Crystal, Space group, System, measured, Functional, Remark, Result
HgSbP, R3m, -, -, RPA@r2SCAN, doubtful: it includes the strain energy of another functional's geometry, formation energy 0.16 eV per atom
Mg3Nb6O11, P-3m1, -2.25% biaxial strain in the (0001) plane, -, HSE06, -, "computed smallest direct gap 1.677 eV; energy relative to the unstrained cell 15.59 meV/atom; mean in-plane stress, positive in tension -9.346 GPa"
chalcopyrite cadmium tin arsenide, I-42d, under biaxial strain of -1.5% in the (110) plane, "unstrained CdSnAs2 (chalcopyrite, I-42d): band gap = 0.26 eV (298 K)", mTASK, -, computed smallest direct gap 0.490 eV
WIr2, C2/m, -, -, HSE06, -, density of states within about 0.2 eV of the Fermi level 0.640 states/eV per atom
Ga3Al5N7As, R3m, -, -, MACE-MPA-0 (machine-learned potential), -, formation energy -0.89 eV per atom
PdCuGa2, P4/mmm, -, -, mBEEF, -, formation energy -0.38 eV per atom
ZnPd2In, Fm-3m, -, -, PET-OMat-S (machine-learned potential), -, volume 16.3 Å³ per atom
YFe2GeP, I4mm, +2.4% uniaxial deformation along [110], -, PBEsol+DMFT, -, largest lasting moment of a d shell in the paramagnet 0.220 μB; largest instantaneous moment of a d shell 1.704 μB; mass enhancement of the quasiparticles 1.307
copper aluminate, Fd-3m, "uniaxial [111] strain of +1%, laterally clamped", -, HSE06, "doubtful: the run may have ended in a false, metastable or unconverged electronic or spin state", computed band gap 0.00 eV
Sr2Cu2SnSe5, C2/m, -, -, r2SCAN, -, density of states within about 0.2 eV of the Fermi level 0.226 states/eV per atom
Cd2Be3Te5, I-4m2, -, -, PET-OMat-S (machine-learned potential), without LO-TO splitting, highest zone-center phonon 475 cm⁻¹
BaInCuS3, Cmcm, -, -, WC, -, onset of strong absorption (10 per μm) 1.657 eV; reflectance at 589 nm 24.99 %; refractive index at 589 nm 2.902; extinction coefficient at 589 nm 0.498; refractive index at 193 nm 2.005; extinction coefficient at 193 nm 2.096